DFT results

α-Al2O3 (R-3c), Rh on Al's site, charge -1, spin 1/2, about C1 symmetry, nucleus: O with 3 Al at 1.82 to 1.99 Å and 1 Rh at 2.07 Å, 2.07 Å from the atom with the most spin by HSE06 -> isotropic part of the ¹⁷O hyperfine tensor -14.5 MHz, ¹⁷O anisotropic HFCC A_aniso (A∥ = A_iso + 2A_aniso) -2.54 MHz, ¹⁷O NQCC 2.75 MHz, η_Q 0.64, Voronoi atomic spin population ρ 0.010 electrons, s-orbital spin population in the atom's PAW sphere 0.002 electrons
monoclinic hafnium(IV) oxide, complex formed by a substitutional Sr impurity at the Hf site and Cu in an interstitial position, charge 0, spin 1/2, about C1 symmetry, nucleus: O with 1 Cu at 1.90 Å, 2 Hf at 2.11 to 2.12 Å and 1 Sr at 2.42 Å, 1.9 Å from the atom with the most spin by HSE06 -> isotropic part of the ¹⁷O hyperfine tensor -29.7 MHz, ¹⁷O anisotropic HFCC A_aniso (A∥ = A_iso + 2A_aniso) -16.4 MHz, ¹⁷O NQCC 4.68 MHz, η_Q 0.86, Voronoi atomic spin population ρ 0.091 electrons, s-orbital spin population in the atom's PAW sphere 0.004 electrons
monoclinic zirconium(IV) oxide (P21/c, #14), complex formed by a substitutional Cl impurity at the O site and a substitutional Ge impurity at the Zr site, charge 0, spin 1/2, on the O site with 3 Zr at a mean 2.09 Å, about C1 symmetry, nucleus: O with 3 Zr at 2.13 to 2.28 Å and 1 Ge at 2.16 Å, 2.16 Å from the atom with the most spin by HSE06 (remark: this charge is never the stable one) -> isotropic part of the ¹⁷O hyperfine tensor -104 MHz, ¹⁷O anisotropic HFCC A_aniso (A∥ = A_iso + 2A_aniso) -15.1 MHz, ¹⁷O NQCC -2.10 MHz, η_Q 0.40, Voronoi atomic spin population ρ 0.106 electrons, s-orbital spin population in the atom's PAW sphere 0.012 electrons